Simulation summary

At the Boltzmann transport at a constant relaxation time (r²SCAN's bands fitted to HSE06's, with spin-orbit coupling) level, PbTe in P63/mmc (temperature: 600, bands: hse06, doping: 20) shows a Seebeck coefficient with 10²⁰ holes per cm³ at 600 K from the bands alone of 107 μV/K, a conductivity mass with 10²⁰ holes per cm³ at 600 K of 0.25 mₑ, a complexity factor with 10²⁰ holes per cm³ at 600 K of 2.7, a peak power factor with holes at 600 K for 10 fs of 14.6 μW/(cm K²), a peak power factor with holes at 600 K for 10 fs along the best axis of 23.7 μW/(cm K²) and a ratio of the best axis's peak power factor with holes at 600 K to the worst axis's at that doping of 2.5. According to Boltzmann transport at a constant relaxation time (r²SCAN's bands fitted to HSE06's, with spin-orbit coupling), Ba$_{2}$BiI in #166 (temperature: 600, bands: hse06, doping: 20) has a Seebeck coefficient with 10²⁰ holes per cm³ at 600 K from the bands alone of 203 μV/K, a conductivity mass with 10²⁰ holes per cm³ at 600 K of 1.28 mₑ, a complexity factor with 10²⁰ holes per cm³ at 600 K of 0.8, a peak power factor with holes at 600 K for 10 fs of 15.1 μW/(cm K²), a peak power factor with holes at 600 K for 10 fs along the best axis of 21.0 μW/(cm K²) and a ratio of the best axis's peak power factor with holes at 600 K to the worst axis's at that doping of 6.1. At the Boltzmann transport at a constant relaxation time (r²SCAN's bands fitted to HSE06's, with spin-orbit coupling) level, BiITe in #156 (temperature: 600, bands: hse06, doping: 20) shows a Seebeck coefficient with 10²⁰ holes per cm³ at 600 K from the bands alone of 161 μV/K, a conductivity mass with 10²⁰ holes per cm³ at 600 K of 0.53 mₑ, a complexity factor with 10²⁰ holes per cm³ at 600 K of 1.6, a peak power factor with holes at 600 K for 10 fs of 20.1 μW/(cm K²), a peak power factor with holes at 600 K for 10 fs along the best axis of 24.5 μW/(cm K²) and a ratio of the best axis's peak power factor with holes at 600 K to the worst axis's at that doping of 2.1. According to Boltzmann transport at a constant relaxation time (r²SCAN's bands fitted to HSE06's, with spin-orbit coupling), BiI$_{2}$Sb in #12 (temperature: 600, bands: hse06, doping: 20) has a Seebeck coefficient with 10²⁰ holes per cm³ at 600 K from the bands alone of 165 μV/K, a conductivity mass with 10²⁰ holes per cm³ at 600 K of 0.88 mₑ, a complexity factor with 10²⁰ holes per cm³ at 600 K of 0.8, a peak power factor with holes at 600 K for 10 fs of 8.8 μW/(cm K²), a peak power factor with holes at 600 K for 10 fs along the best axis of 16.1 μW/(cm K²) and a ratio of the best axis's peak power factor with holes at 600 K to the worst axis's at that doping of 5.2.